Computed values

r²SCAN run on aluminum nitride, Pdᵢ finished: shortest Pd–N separation, defect charge +4 = 2.07 Å, shortest Pd–N separation, defect charge +3 = 2.15 Å, shortest Pd–N separation, defect charge +2 = 2.10 Å, shortest Pd–N separation, defect charge +1 = 2.10 Å, shortest Pd–N separation, defect charge 0 = 2.04 Å, shortest Pd–N separation, defect charge -2 = 2.03 Å
DD-RSH-CAM run on beta-silicon nitride, Pd_{Si} finished: shortest Pd–N separation, defect charge +2 = 1.85 Å, displacement of Pd from the lattice site in charge state +2 = 0.16 Å, shortest Pd–N separation, defect charge +1 = 1.85 Å, displacement of Pd from the lattice site in charge state +1 = 0.23 Å, shortest Pd–N separation, defect charge 0 = 1.87 Å, displacement of Pd from the lattice site in charge state 0 = 0.25 Å